CHGNet 0.3.0 (machine-learned potential) predicts that AlSc2 (P63/mmc, #194) has a cell volume per atom of 21.2 Å^3/atom.
DFT (LDA) predicts that In4GaAs2Bi3 (100) (I-4m2, #119) (9.2-Å-thick slab) (remark: doubtful: it includes the strain energy of another functional's geometry) has a surface energy of 0.44 J m-2.
SevenNet-0+D3(BJ) (machine-learned potential) gives a sheet of BiSbTe3 (R3m) (1 layer) an E_f of -0.11 eV atom⁻¹.
DFT-PBEsol predicts that Au (gold) (Fm-3m, #225) has a bulk modulus B of 177 GPa. In experiments on it, the bulk modulus is 171 GPa.
DFT-PBE predicts that AuLaGe (P63mc, #186) has an electronic density of states near the Fermi level (within about 0.4 eV) of 0.281 states/eV per atom.
LAK gives GaCaGeH (11-20) (P3m1, #156) (8.3-Å-thick slab) an E_vac − E_CBM of 3.48 eV.
revTPSS predicts that an atomically thin sheet of 3R-tungsten disulfide (2 ML) (remark: doubtful) has an E_vac − E_CBM of 3.96 eV.
DFT-HSE06 gives AlBN2 (010) (Pmc21, #26) (20.1-Å-thick slab) a computed minimum direct band gap of 3.365 eV.
SevenNet-l3i5 (machine-learned potential) predicts that SrBa3F4Cl4 (I4mm, #107) has a bulk modulus B of 39 GPa.
SevenNet-0 (machine-learned potential) gives a neutral N vacancy in ε-Ti2N (P42/mnm) (24-atom cell, Ti-rich) an E_f of 0.40 eV.
DFT-PBE gives the (11-20) surface of InBP2 (R3m) (7.3 Å film) (remark: doubtful: it includes the strain energy of another functional's geometry) a surface energy of 0.07 J m-2.
PBE+D3(BJ) gives a sheet of W3S4Se2 (Cm) (1 layer) (remark: doubtful) a valence band maximum below the vacuum level of 5.73 eV.
PET-OMat-S (machine-learned potential) predicts that Ni3P2Cl2 (C2/m, #12) has a minimum optical phonon frequency ω_min at the Γ point (imaginary modes negative) of -47.85 cm⁻¹.
SevenNet-l3i5 (machine-learned potential) predicts that an atomically thin sheet of ordered NiS0.5Se0.5 (P4mm, #99) (1 layer thick) (remark: doubtful: it includes the strain energy of another functional's geometry) has an E_f of -0.28 eV atom⁻¹.
DFT-PBEsol gives Ga3AlZnCdO8 (R3m, #160) a cell volume per atom of 10.7 Å^3/atom.
HSE06@PBE gives an atomically thin sheet of ordered W0.5Mo0.5Se2 a valence band maximum below the vacuum level of 5.31 eV.